First-principles data

* Mg2C (Fm-3m), +2.25% biaxial strain in the (110) plane: PBEsol lowest optical phonon at the zone centre (negative if imaginary) 345.3 cm⁻¹
* Ge5S2Te3 (Cm): LDA mean electron effective mass 0.18 electron masses